DFT results

Crystal, Space group, System, Theory, Result
NbRh3, Pm-3m, "platinum incorporated on the rhodium sublattice, doped with 16.7% platinum", HISS, electronic DOS in a window of about ±0.4 eV centered on the Fermi energy 0.410 states/eV per atom
SmRh2Si2, Fmmm, -, PBEsol, electronic DOS in a window of about ±0.4 eV centered on the Fermi energy 1.750 states/eV per atom; spin polarization near the Fermi level 77.71 %
MoPt9Cu2, P4/mmm, -, BEEF-vdW, electronic DOS in a window of about ±0.4 eV centered on the Fermi energy 0.980 states/eV per atom
MgSc3Fe8, R3m, "neutral vacant iron site (site 2 of 4), cell size N_atoms = 36", PBEsol, electronic DOS in a window of about ±0.4 eV centered on the Fermi energy 0.992 states/eV per atom; spin polarization near the Fermi level -8.71 %; net spin magnetization integrated over the cell 28.48 μB; max. atomic spin moment m_s 1.585 μB
Y3Ag2Si4, C2/m, "aluminum incorporated on the silicon sublattice (next to 2 Ag and 1 Si), on 1 of 12 sublattice sites", HSE06, electronic DOS in a window of about ±0.4 eV centered on the Fermi energy 0.311 states/eV per atom
Mn2ZnC, P63/mmc, "neutral vacant zinc site, cell size N_atoms = 32", r2SCAN, electronic DOS in a window of about ±0.4 eV centered on the Fermi energy 0.441 states/eV per atom; spin polarization near the Fermi level -43.16 %; net spin magnetization integrated over the cell 40.44 μB; max. atomic spin moment m_s 2.731 μB
Hf3Co, Pm-3n, -, BEEF-vdW, electronic DOS in a window of about ±0.4 eV centered on the Fermi energy 1.378 states/eV per atom
Co2HfSi2, I4/mmm, "Ag substituting for Co, 1 in 10", PBEsol, electronic DOS in a window of about ±0.4 eV centered on the Fermi energy 0.587 states/eV per atom
MgY3Cu8, Cm, "neutral vacant copper site (site 4 of 4), cell size N_atoms = 36", PBEsol, electronic DOS in a window of about ±0.4 eV centered on the Fermi energy 0.609 states/eV per atom
Mg3Pd4Al, I4/mmm, "neutral aluminum antisite on the palladium site, cell size N_atoms = 32", r2SCAN+rVV10, electronic DOS in a window of about ±0.4 eV centered on the Fermi energy 0.338 states/eV per atom
TiRh5, Cmmm, "manganese incorporated on the titanium sublattice, on 1 of 6 sublattice sites", HSE06, electronic DOS in a window of about ±0.4 eV centered on the Fermi energy 0.697 states/eV per atom; spin polarization near the Fermi level 4.39 %; net spin magnetization integrated over the cell 2.149 μB; max. atomic spin moment m_s 4.248 μB
Ti4InSiC2, P-6m2, -, PBEsol, electronic DOS in a window of about ±0.4 eV centered on the Fermi energy 0.388 states/eV per atom